Calculated properties

- orthorhombic NbWCN (Pmma): r2SCAN meta-GGA density of states within about 0.4 eV of the Fermi level 0.216 states/eV per atom
- PdTaNbS6, neutral S vacancy (site 5 of 6) in a sheet, 27-atom cell: GGA-PBE density of states within about 0.4 eV of the Fermi level 0.264 states/eV per atom
- CaF2-type nickel disilicide: GGA-PBE density of states within about 0.4 eV of the Fermi level 0.298 states/eV per atom
- trigonal titanium tungsten nitride (TiWN) (P3m1), V_W (q = 0), supercell size: 27 atoms: r2SCAN meta-GGA density of states within about 0.4 eV of the Fermi level 0.422 states/eV per atom
- monoclinic Ti3CN2 (C2/m), V_Ti (q = 0) (site 1 of 2), supercell size: 30 atoms: r2SCAN meta-GGA density of states within about 0.4 eV of the Fermi level 0.259 states/eV per atom
- rhombohedral W2CTa (R-3m), Al_Ta, 1/7 substitution: r2SCAN meta-GGA density of states within about 0.4 eV of the Fermi level 0.453 states/eV per atom
- orthorhombic ordered Hf0.5Ti0.5Si (Pmc21), Mn_Ti, 1/8 substitution: AM05 density of states within about 0.4 eV of the Fermi level 0.410 states/eV per atom, spin polarisation near the Fermi level 7.51 %, net spin moment of the cell 2.869 μB, largest spin moment on one atom 2.804 μB
- orthorhombic tungsten molybdenum rhenium selenide (WMo2ReSe8) (Imm2), P_Se (site 3 of 4), 6.25% P-doped: r²SCAN+SOC density of states within about 0.4 eV of the Fermi level 0.215 states/eV per atom
- orthorhombic Ti2CN (Pmm2): DFT-LDA (remark: doubtful) density of states within about 0.4 eV of the Fermi level 0.664 states/eV per atom
- trigonal NbReS3Te (P3m1), Bi_Te, 1/4 substitution: PBE+D3(BJ) (remark: doubtful: the average over energy may be far from the value at the Fermi level itself, and can even change the other way) density of states within about 0.4 eV of the Fermi level 0.558 states/eV per atom
- tetragonal intermetallic Al6AgAu (P4/mmm): GGA-PBEsol density of states within about 0.4 eV of the Fermi level 0.408 states/eV per atom
- epsilon-iron, W_Fe, 4.17% W-doped: revPBE (remark: doubtful) density of states within about 0.4 eV of the Fermi level 1.349 states/eV per atom